[r2SCAN meta-GGA] Mg4Ag2Ga [R-3m]: unscreened plasma energy of free electrons = 6.51 eV, least unscreened plasma energy over polarisations = 6.09 eV, lowest plasmon = 10.42 eV, plasmonic quality −ε1/ε2 at 633 nm = 1.2, sunlight absorbed by an opaque piece = 21 %, daylight through a 10 nm film = 19 %